Calculated properties

compound	symmetry	system	method	remark	result
MgCdHgS3	C2221	-	DFT (r2SCAN)	-	Hill shear modulus 17.37 GPa; Hill-averaged Young's modulus 47.50 GPa; ν_H 0.367; polycrystalline P-wave velocity 4.121 km s⁻¹; S-wave velocity of the polycrystalline material 1.889 km s⁻¹
PbCdSn2Se4	Cmme	-	PET-MAD-S 1.6 (machine-learned potential)	-	Hill shear modulus 24.65 GPa; Hill-averaged Young's modulus 63.81 GPa; maximum phonon frequency at Γ (simulation cell) 158.2 1/cm; total energy with respect to the I4/mmm-ordered phase 6.914 meV per atom; ν_H 0.294; polycrystalline P-wave velocity 3.539 km s⁻¹
C16H4F6P2Te2	P-1	-	rVV10	-	Hill shear modulus 6.36 GPa; Hill-averaged Young's modulus 16.61 GPa; ν_H 0.306
Ta5C4N	R-3m	-	PET-OMat-S (machine-learned potential)	-	Hill shear modulus 145.4 GPa; Hill-averaged Young's modulus 376.9 GPa; elastic constant C11 503.6 GPa; elastic constant C12 194.0 GPa; elastic constant C13 228.9 GPa; elastic constant C33 460.8 GPa
Cs2LuScS4	R-3m	-	SevenNet-0 (machine-learned potential)	-	Hill shear modulus 23.57 GPa; Hill-averaged Young's modulus 59.85 GPa; elastic constant C11 76.36 GPa; elastic constant C12 26.01 GPa; elastic constant C13 24.44 GPa; elastic constant C33 87.46 GPa
CdAl2B6	P6/mmm	-	PET-OMAD-S (machine-learned potential)	-	Hill shear modulus 65.96 GPa; Hill-averaged Young's modulus 177.0 GPa; elastic constant C11 511.6 GPa; elastic constant C12 93.78 GPa; elastic constant C13 34.75 GPa; elastic constant C33 362.1 GPa
In3PAs2	I-4m2	-	DFT (PBEsol)	-	Hill shear modulus 27.92 GPa; Hill-averaged Young's modulus 72.34 GPa; elastic constant C11 102.3 GPa; elastic constant C12 28.11 GPa; elastic constant C13 46.70 GPa; elastic constant C33 82.66 GPa
Ba2TaGeO6	P4/mmm	fixed Ba2TaSnO6 cell	MACE-MPA-0 (machine-learned potential)	-	Hill shear modulus 58.80 GPa; Hill-averaged Young's modulus 147.4 GPa; elastic constant C11 186.0 GPa; elastic constant C12 67.13 GPa; elastic constant C13 69.19 GPa; elastic constant C33 127.5 GPa
Mg7Tl	P-6m2	-	MACE-MPA-0 (machine-learned potential)	-	Hill shear modulus 15.70 GPa; Hill-averaged Young's modulus 40.92 GPa; elastic constant C11 55.20 GPa; elastic constant C12 25.28 GPa; elastic constant C13 22.39 GPa; elastic constant C33 61.28 GPa
Sr3FeNb2O9	P-3m1	-	PET-OMat-S (machine-learned potential)	-	Hill shear modulus 70.10 GPa; Hill-averaged Young's modulus 162.1 GPa; elastic constant C11 176.4 GPa; elastic constant C12 33.84 GPa; elastic constant C13 27.55 GPa; elastic constant C33 175.8 GPa
palladium diphosphide	Pa-3	fixed NiP2 cell	DFT (PBEsol)	-	Hill shear modulus 116.6 GPa; Hill-averaged Young's modulus 313.2 GPa; elastic constant C11 570.9 GPa; elastic constant C12 212.8 GPa; elastic constant C44 86.97 GPa
cobalt(III) oxide	Ia-3	-	MACE-MPA-0 (machine-learned potential)	-	Hill shear modulus 48.60 GPa; Hill-averaged Young's modulus 126.2 GPa; elastic constant C11 176.7 GPa; elastic constant C12 68.56 GPa; elastic constant C44 45.25 GPa; ν_H 0.299
MgPd2Ag	Fm-3m	-	MACE-MPA-0 (machine-learned potential)	-	Hill shear modulus 19.37 GPa; Hill-averaged Young's modulus 54.64 GPa; total energy with respect to the P4/mmm structure 30.33 meV per atom; ν_H 0.410
CoNi5	P4/mmm	-	PET-OMat-S (machine-learned potential)	-	Hill shear modulus 95.17 GPa; Hill-averaged Young's modulus 246.5 GPa; elastic constant C11 361.1 GPa; elastic constant C12 84.66 GPa; elastic constant C13 158.6 GPa; elastic constant C33 279.4 GPa
CdSn4Se5	I4/m	-	PET-OMAD-S (machine-learned potential)	-	Hill shear modulus 20.50 GPa; Hill-averaged Young's modulus 54.60 GPa; elastic constant C11 105.8 GPa; elastic constant C12 40.68 GPa; elastic constant C13 18.29 GPa; elastic constant C33 121.5 GPa
Zr3Ga5	Pmmm	-	SevenNet-l3i5 (machine-learned potential)	doubtful: it relaxed to a cell whose proportions differ from the given one's by over 8%	Hill shear modulus 25.60 GPa; Hill-averaged Young's modulus 70.99 GPa; ν_H 0.387; polycrystalline P-wave velocity 4.441 km s⁻¹; S-wave velocity of the polycrystalline material 1.909 km s⁻¹; Debye temperature from elastic constants 243.3 K
CoCu5	P2/m	-	SevenNet-l3i5 (machine-learned potential)	-	Hill shear modulus 54.20 GPa; Hill-averaged Young's modulus 147.8 GPa; ν_H 0.364; polycrystalline P-wave velocity 5.313 km s⁻¹; S-wave velocity of the polycrystalline material 2.458 km s⁻¹; Debye temperature from elastic constants 363.9 K
Cs2TlCrF6	Fm-3m	-	LDA+U	-	Hill shear modulus 18.18 GPa; Hill-averaged Young's modulus 48.83 GPa; elastic constant C11 99.68 GPa; elastic constant C12 28.03 GPa; elastic constant C44 11.11 GPa; largest local magnetic moment (spin contribution) 2.541 Bohr magnetons
Hf3NbC2Si2	P3m1	-	PET-OMat-S (machine-learned potential)	-	Hill shear modulus 101.4 GPa; Hill-averaged Young's modulus 253.8 GPa; elastic constant C11 269.6 GPa; elastic constant C12 101.2 GPa; elastic constant C13 120.8 GPa; elastic constant C33 318.6 GPa
Cd5ZnSe5Te	P3	-	PET-OMat-S (machine-learned potential)	-	Hill shear modulus 15.94 GPa; Hill-averaged Young's modulus 42.67 GPa; elastic constant C11 66.38 GPa; elastic constant C12 36.32 GPa; elastic constant C13 28.32 GPa; elastic constant C33 76.70 GPa
MoIrCo5Al	Amm2	-	MACE-MPA-0 (machine-learned potential)	-	Hill shear modulus 87.13 GPa; Hill-averaged Young's modulus 228.7 GPa; ν_H 0.312; polycrystalline P-wave velocity 5.517 km s⁻¹; S-wave velocity of the polycrystalline material 2.883 km s⁻¹; Debye temperature from elastic constants 418.5 K
CsHg2TlTe4	I222	-	DFT (r2SCAN)	-	Hill shear modulus 6.32 GPa; Hill-averaged Young's modulus 16.06 GPa; ν_H 0.270; polycrystalline P-wave velocity 1.810 km s⁻¹; S-wave velocity of the polycrystalline material 1.016 km s⁻¹
GaS	P-3m1	-	r2SCAN+D3(BJ)	-	Hill shear modulus 23.74 GPa; Hill-averaged Young's modulus 58.92 GPa; elastic constant C11 123.1 GPa; elastic constant C12 32.73 GPa; elastic constant C13 11.05 GPa
Nb4Ru2Mo3	P-3m1	-	PET-OMat-S (machine-learned potential)	-	Hill shear modulus 88.10 GPa; Hill-averaged Young's modulus 233.8 GPa; elastic constant C11 338.9 GPa; elastic constant C12 162.8 GPa; elastic constant C13 177.9 GPa; elastic constant C33 312.1 GPa